second intermediate in the aqueous cleavage of the Si-O bond of Si(OH)F2-OSi(OH)3 (a cluster model of SiO2) by HO2⁻ (keeping its O-O bond), 3 further explicit waters, etchant at 1 mol/L, associative path; at this point: adduct; ωB97M-V/SMD//B3LYP-D4; Wiberg bond order (WBO) of the silicon–oxygen bond to the leaving group 0.55; IAO net charge q(Si) of the central atom 1.89 e; net atomic charge of the leaving O from IAO population analysis -1.03 e
S on O's site near the interface of amorphous HfO2 on monolayer MoS2, 0.9 Å into the amorphous HfO2 from interface 2, at a site bonded to 3 Hf; HSE06+D3(BJ) (remark: one site in one model; one charge is only metastable; includes a wider rearrangement of the stack; not converged with the cell's size; an unsure charge correction; this method missed its lab check); E_t − E_V (+6/+4, ML MoS2) 2.15 eV; ε(+6/+4) below the CBM of monolayer MoS2 -0.03 eV; ε(+6/+4) − E_VBM, a-HfO2 3.05 eV; E_C − E_t (+6/+4, a-HfO2) 2.50 eV
reaction C2* → 2 C* on Al/Co-terminated CoAl(110) precovered with 14.3 Al per nm², 0.91 nm² cell; harmonic transition-state theory on RPBE//rev-vdW-DF2 (remark: the surface itself rearranges; the barrier may be too high, as the path starts above the reactants' lowest state); log10 of the reverse rate coefficient in s⁻¹ per surface site at 300 °C, for unit coverages of the reacting species -0.5
InGaZnO4 (P2/m), Li on Zn's site next to N on O's site, with its cations ordered, on the O site with 2 Ga + 2 Zn neighbours at a mean 2.03 Å, net spin 2 μB at charge +2 and 1 μB at charge +1, in a metastable form at charge +2; r2SCAN meta-GGA (remark: one charge is never the lowest (negative U); one charge would lose its carrier to a band; from an extrapolated curve; such barriers missed their lab check, and real ones can be far lower); electron capture barrier E_b (classical, CCD, initial charge state q = +2) 0.05 eV; E_b (Marcus), electron capture, q = +2 0.10 eV; classical activation energy for hole capture at charge +1, from the CC diagram 0.32 eV; Marcus barrier height for hole trapping at the defect with charge +1 0.32 eV
ZrHfO4 (Pc), Co on the Hf site, polar orthorhombic phase, Hf and Zr in alternate (001) planes, charge +1, spin 1, about C1 symmetry, nucleus: Zr with 7 O at 2.08 to 2.29 Å, 3.63 Å from the atom with the most spin; DD-PBE0 on HSE06 geometries (remark: a lower, rearranged state exists; the ground state is unsure); net unpaired spin inside the atomic Voronoi polyhedron 0.003 electrons
β-Si3N4 (P63/m), O on N's site next to a vacancy of N, on the N site with 3 Si neighbours at a mean 1.73 Å and the N site with 3 Si neighbours at a mean 1.74 Å, net spin 0 μB at charge 0 and 1 μB at charge -1, in a metastable form at charge 0; DD-r²SCAN (remark: from an extrapolated curve; such barriers missed their lab check, and real ones can be far lower); electron capture barrier E_b (classical, CCD, initial charge state q = 0) 1.07 eV
cubic Y2O3, Cu on the Y site, charge +1, spin 1/2, on the Y site with 6 O at a mean 2.28 Å, about C1 symmetry, nucleus: Y with 6 O at 2.21 to 2.44 Å, 2.33 Å from the atom with the most spin; HSE06 hybrid DFT (remark: hardly checked against measurements for such a metal; the isotropic part lacks core polarization); ⁸⁹Y HFC principal value (smallest in magnitude) 5.68 MHz; ⁸⁹Y hyperfine A-tensor eigenvalue of second-largest magnitude 5.94 MHz; ⁸⁹Y principal hyperfine coupling constant (largest in magnitude) 6.38 MHz
p(2×2)-reconstructed Ge(100) slab (initially adsorbate-free, tilted dimers) with HCl added at an areal density of 3.1 nm⁻², recoil ejection of Cl from the surface, kick along the outward normal to the Cl atom, which has 1 Cl-Ge bond to the surface and is outermost, 1.28 nm² cell at 0 K; r2SCAN meta-GGA (remark: Bader's method divides the host's own bonds unreliably); avg. Bader charge (bonded Ge neighbors, pre-kick) 0.45 e
AlN, Ca on the Al site neighboring a vacant N site, net spin 1 μB at charge -1 and 0 μB at charge -2; HISS (remark: a lower electronic state was found; such values missed their lab check); E(q = -1, R_eq of q = -2) − E(q = -1, R_eq of q = -1) 0.80 eV; S_HR in charge state -1, from the geometry of charge state -2 13; effective harmonic phonon energy of the q = -1 potential energy curve in the -1/-2 configuration coordinate diagram 52 meV; E(q = -2, R_eq of q = -1) − E(q = -2, R_eq of q = -2) 0.76 eV; S_HR in charge state -2, from the geometry of charge state -1 12; effective harmonic phonon energy of the q = -2 potential energy curve in the -1/-2 configuration coordinate diagram 53 meV
cristobalite-like GeSe2 (I-42d), Au on the Ge site; HSE06 hybrid DFT; zero-phonon line for hole capture in charge state -2 1.74 eV; reorganization energy for hole capture by the q = -2 defect 0.27 eV; average phonon energy ⟨ħω⟩ for hole trapping at a defect of charge -2 24 meV; lower-bound estimate of the Huang–Rhys parameter S for hole trapping in charge state -2 11.2; crossing-point barrier for nonradiative multiphonon hole capture by the center in charge state -2 2.02 eV; peak emission energy E_em for hole capture at charge -2 (if radiative) 1.48 eV
Si2H6* → 2 SiH3* on Si-terminated C54 TiSi2(111) with 1.7 C6H6/nm² preadsorbed, 1.82 nm² cell; harmonic transition-state theory on optB88-vdW//rev-vdW-DF2 (remark: the same calculation in rev-vdW-DF2 missed its lab check on clean surfaces' barriers; the saddle is mainly another motion than the bond's breaking; further bonds break past the saddle); log10 of the reverse rate coefficient in s⁻¹ per surface site at 300 °C, for unit coverages of the reacting species 8.4; log10 of the reactive uptake coefficient at 300 °C, excluding site blocking by the layer -0.6
Si2N2O (Cmc2_1), N on the O site neighboring N on the O site, charge +1, spin 1/2, about Cs symmetry, nucleus: N with 3 Si at 1.71 to 1.74 Å, 3.66 Å from the atom with the most spin, mean of 2 alike; r²SCAN on HSE06 geometries; ¹⁴N NQCC -2.06 MHz; net unpaired spin inside the atomic Voronoi polyhedron 0.013 electrons